Compound; Case; Functional; Entropy relative to the separated reactants at 298 K and 1 bar [J/(mol K)]; Σq_Hirshfeld (atoms of reactant 1) [e]
product complex of the gas-phase protolysis Ta((CH3)3CN)(N(CH3)2)3 + H2O2 → Ta((CH3)3CN)(N(CH3)2)2(OOH) + HN(CH3)2; singlet; ωB97X-D3(BJ); -184.4; 0.08